| Compound | Space group | System | Theory | Remark | Result |
|---|---|---|---|---|---|
| 2H-aluminum nitride | - | complex of Sc on the Al site and Ti on the Al site, charge +1, atom: N with 1 Ti at 1.90 Å, 2 Al at 1.90 Å and 1 Sc at 2.08 Å, 1.9 Å from the defect | DFT-r2SCAN | - | Bader charge of N (ground state) -1.98 e; change in the Bader charge of N (from the perfect crystal) 0.42 e |
| ligand redistribution Ga(C2H5)(CH3)2(g) + Zn(C2H5)2(g) → Ga(C2H5)2(CH3)(g) + Zn(C2H5)(CH3)(g) | - | - | PBE0-D3(BJ)//ωB97X-D3(BJ) | not checked against measurements | reaction enthalpy at 298 K -5.5 kJ/mol |
| gaseous SnCl2(py) | - | name: dichloro(pyridine)tin | G0W0@ωB97X-D3(BJ)//ωB97X-D3(BJ) | not checked against measurements | binding energy of occupied level 8 (counted from the highest, with levels of like energy grouped) 12.1 eV; binding energy of occupied level 9 (counted from the highest, with levels of like energy grouped) 14.1 eV; binding energy of occupied level 10 (counted from the highest, with levels of like energy grouped) 14.5 eV; binding energy of occupied level 11 (counted from the highest, with levels of like energy grouped) 14.9 eV; binding energy of occupied level 12 (counted from the highest, with levels of like energy grouped) 16.0 eV; binding energy of occupied level 13 (counted from the highest, with levels of like energy grouped) 16.0 eV |
| Ga-Zn-O in the amorphous phase (Ga:Zn at. ratio 1:5) | - | Ga atom (neighbours O at 1.80, 1.85, 1.88 and 1.90 Å; nearest metal Zn at 3.07 Å; 2.41 Å from the defect) at interstitial H (charge +1; as a hydroxyl; nearest metals Ga at 2.4 Å, Zn at 2.4 Å, Zn at 2.5 Å, Ga at 2.6 Å and Zn at 2.7 Å) | LAK on r2SCAN geometries | such values missed their lab check; a learned potential made the glass | quadrupole coupling C_Q of ⁷¹Ga -14.1 MHz; field-gradient asymmetry η 0.86 |
| the reaction O2* → 2 O* on Rh(211) precovered with 1.7 (EtCp) per nm² | - | 1.78 nm² cell | harmonic transition-state theory on r2SCAN+rVV10//rev-vdW-DF2 | the same calculation in rev-vdW-DF2 missed its lab check on clean surfaces' barriers; the slab's lower magnetic state isn't used | log10 of the backward rate constant in s⁻¹ (300 °C, per site at unit coverages) -13.2 |
| tungsten at the coincidence interface joining the (111) face of copper to the tantalum-terminated (0001) face of trigonal Ta2N | - | solute at its lowest-energy site, one per 0.72 nm², with Ta2N strained -1.2% and -1.2% to fit a 13:9 surface-cell match at 13.9° rotation | DFT-r2SCAN | an idealized interface, with no sites tried inside the Ta2N | shortest W-Cu distance from the solute 2.48 Å; shortest W-Ta distance from the solute 2.66 Å; Bader charge of the W solute -0.03 e; Voronoi volume of the W solute 13.3 Å³ |
| dissociation step *Mo(C6H6)(CO)3 → *Mo(CO)3 + *C6H6 on H/Mo(110) with 11.4 H atoms per nm² already on the surface | - | A = 1.75 nm² | optB88-vdW//rev-vdW-DF2 | the same calculation in rev-vdW-DF2 missed its lab check on clean surfaces' barriers; the surface itself rearranges; only an estimate, as no saddle converged; the clean surface's value is doubtful | energy of the transition state less that on the clean surface, both relative to the gas 4.00 eV |
| alpha-cristobalite SiO2 (101) surface carrying 4.9 × 10¹⁴ single silanols/cm² | - | band of the C-C stretch of CH3 bonded to C (one mode per cell) at the reacting site after the step Hf-O-H* + ZnEt2 → Hf-O-ZnEt* + C2H6 (earlier: HfCl4 binds at O-H and loses Cl as HCl, then H2O replaces the grafted group's Cl with OH, releasing HCl (three times)), simulation cell of 1.6 nm² | r2SCAN+rVV10 | not checked against measurements; the product may have lower forms | infrared intensity (per cell, field normal to the surface) 0.0 km/mol |
| amorphous In-Ga-Zn-O (In:Ga:Zn = 1:1:4) | - | O atom (bonded to 1 In, 1 Ga and 1 Zn; 3.11 Å from the defect) at interstitial H (charge -1; as H on metal; nearest metals Zn at 1.6 Å, Zn at 1.7 Å, Ga at 3.0 Å, Ga at 3.1 Å and Zn at 3.6 Å) | DFT-r2SCAN | not checked against measurements; a learned potential made the glass; usually not the lowest form at this charge; without the cell's charged background, about 0.2 eV higher per unit of positive charge; with the core hole its sign may differ | initial-state O 1s binding-energy shift (relative to its element's mean in the defect-free film) 0.26 eV; initial-state O 1s binding-energy shift (relative to the same atom without the defect) -0.08 eV |
| amorphous In-Ga-Zn-O (In:Ga:Zn = 2:3:1) | - | O atom (bonded to 1 In, 1 Ga and 1 Zn at 1.84 to 2.07 Å), sample 4, generated by quenching, no defect introduced | DFT-r2SCAN | such values missed their lab check; a learned potential made the glass | quadrupole coupling C_Q of ¹⁷O 5.25 MHz; field-gradient asymmetry η 0.52 |
| rhombohedral yttrium oxyfluoride | - | Ag on the Y site | DD-RSH-CAM | less sure for a partly filled d or f shell; the host's gap may be too wide | transition level above valence band (0/-1) 2.62 eV; transition level below conduction band (0/-1) 5.91 eV; transition level above valence band (-1/-2) 3.52 eV; transition level below conduction band (-1/-2) 5.00 eV |
| hydroxylated m-ZrO2(-111) at a bridging OH coverage of 4.5 nm⁻² | - | Al atom (bonded to 2 C and Cl, and to 2 O of the surface) of intact adsorbed AlMe2Cl, θ = 0.75 nm⁻² | r2SCAN ΔSCF on r2SCAN+rVV10 geometries | not checked against measurements; partly dissociated, with a bond stretched by over 18%; a bond of the surface opens | core-level Al 2p3/2 binding-energy shift (relative to Al bonded to 2 C and Cl in gaseous AlMe2Cl) -2.71 eV; initial-state part of the Al 2p3/2 shift (relative to Al bonded to 2 C and Cl in gaseous AlMe2Cl) -1.27 eV; final-state (screening) part of the Al 2p3/2 shift (relative to Al bonded to 2 C and Cl in gaseous AlMe2Cl) -1.44 eV |
| bromellite (beryllium oxide) | - | B on the Be site, spin-polarized, total moment 0 μB at charge state -1 and 1 μB at charge state -2 | HISS | it has rearranged away from the named sites; one charge is never the lowest (negative U); from an extrapolated curve; such values missed their lab check | relaxation energy (charge -2, from the geometry of charge -1) 4.34 eV |
| niobium trialuminide | I4/mmm | Sb diffusion via vacancies, on the Al sublattice, in a pair with one Al vacancy | optB86b-vdW on r2SCAN geometries | not checked against measurements | solute-vacancy binding energy (positive if they attract) 0.75 eV |
| gaseous GaCl(OH) | - | name: chloro(hydroxo)gallium | binary-encounter-Bethe (BEB) theory on G0W0 levels//ωB97X-D3(BJ) | not checked against measurements | total electron-impact ionization cross section at 10 eV 0.0722 Å²; total electron-impact ionization cross section at 12 eV 0.267 Å²; total electron-impact ionization cross section at 15 eV 1.37 Å²; total electron-impact ionization cross section at 20 eV 3.27 Å²; total electron-impact ionization cross section at 30 eV 5.75 Å²; total electron-impact ionization cross section at 50 eV 7.87 Å² |
| surface step Al(CH3CH(CH2)CH3)2(EtCp)(a) → Al(CH3CH(CH2)CH3)2(a) + EtCp(a) on Al/Ru-terminated RuAl (110) | - | - | optB88-vdW//rev-vdW-DF2 | the same calculation in rev-vdW-DF2 missed its lab check; an adsorbate's ring lies on the surface, and has nearly left its metal | activation barrier from the adsorbed reactant 0.22 eV |
| amorphous In-Ga-Zn-O (In:Ga:Zn = 3:2:1) | - | O atom (neighbours Ga at 1.96 Å (which has 5 O), In at 2.02 Å (5 O), In at 2.09 Å (6 O)), pristine, quenched model 1, 1 eV broadening, energies calibrated against the measured ZnO peak | r2SCAN with a full core hole | not checked against measurements; a learned potential made the glass | peak cross-section of the O K-edge absorption (1st of 3 peaks) 0.71 Mb; peak cross-section of the O K-edge absorption (2nd of 3 peaks) 0.73 Mb; peak cross-section of the O K-edge absorption (3rd of 3 peaks) 0.81 Mb |
| amorphous InGaZnO4 | - | O atom (bonded to 1 In, 2 Ga and 1 Zn; 2.62 Å from the defect) at interstitial H (charge +1; as a hydroxyl; nearest metals Ga at 2.3 Å, In at 2.5 Å, Zn at 2.5 Å, In at 2.8 Å and In at 3.4 Å) | LAK on r2SCAN geometries | such values missed their lab check; a learned potential made the glass; includes a lasting rearrangement of the glass | quadrupole coupling C_Q of ¹⁷O -3.86 MHz |
| 4H-silicon carbide | P63mc | complex of Cl on the C site and vanadium on the Si site, 4H polytype, charge 0, spin 1, on the quasi-cubic site of C and the quasi-cubic site of Si, about Cs symmetry, nucleus: Si with 4 C at 1.84 to 1.90 Å, 3.17 Å from the atom with the most spin, mean of 2 alike | DFT-HSE06 | the isotropic part lacks core polarization | isotropic ²⁹Si hyperfine coupling a -6.36 MHz; axial ²⁹Si hyperfine coupling b (A∥ = a + 2b) -0.60 MHz |
| N_O defect near the interface between amorphous HfO2 and the amorphous InGa3Zn2O8 beneath it | - | at a depth of 0.6 Å in amorphous InGa3Zn2O8 from interface 1, with 1 Ga, 1 Hf and 1 Zn nearest neighbors | HISS | one site in one model; includes a wider rearrangement of the stack; not converged with the cell's size; the same calculation in HSE06 missed its lab check | effective correlation energy U (charge +3) 0.33 eV; effective correlation energy U (charge +2) 0.44 eV; effective correlation energy U (charge +1) 0.11 eV; effective correlation energy U (charge 0) -0.36 eV |
| the aqueous oxidation of the Si-Ge bond of Si(OH)3-Ge(GeH3)3 (a cluster model of SiGe) by H2O2 | - | 3 further explicit waters, etchant at 1 mol/L, multistep oxidation | ωB97M-V/C-PCM//B3LYP-D4 | this method missed its lab check; ωB97M-V's barriers for Ge and SiGe are far above those from measured etch rates | Gibbs energy barrier at 25 °C (largest rise from the reactants or any minimum reached first) 85.1 kJ/mol; log10 of the Eyring rate per bond in s⁻¹ (25 °C, 1 mol/L of etchant) -2.1 |
| interstitial O atom near the interface of a SiO2 layer on Si(111) | - | 0.5 Å into the Si from interface 2, bonded to 2 Si at charge 0 | DFT-HSE06 | one site in one model; shallow levels aren't counted | stable charge across the gap of Si 0.00 e |
| TiN(100) with one N at 4.3 Å depth replaced by S | - | - | rev-vdW-DF2 | this method missed its lab check on pure metals | substitution energy (S taken from gaseous H2S minus H2, N returned to gaseous NH3 minus 3/2 H2) 2.57 eV |
| gas-phase reaction Rh(OAc)3 + H2 → RhH(OAc)2 + AcOH | - | - | PBE0-D3(BJ) | not checked against measurements; oxidative addition wasn't searched | activation entropy at 298 K and 1 bar (one step, from separated reactants) -88 J/(mol K) |